rev-vdW-DF2 run on W2Re2S3Te5 in Pm finished: DOS near E_F (about ±0.4 eV) = 0.390 states/eV per atom
PBEsol run on Ge2Zn3As2O2 in #139 finished: volume per atom = 15.3 Å³/atom